Task: estimate the r2SCAN+rVV10 result for MoF6 adsorbed on a full inhibitor layer of butanal (bound by butanal → C4H7O* + ½ H2; 5.6 per nm²), less one molecule per cell, on TiN(100) (clean surface) (1.78 nm² supercell).
Answer: shortest distance from the molecule's F to the surface's Ti 1.93 Å, height of the precursor's Mo above the undisturbed layer's top heavy atom -3.5 Å and net Bader charge of the adsorbed molecule -1.62 e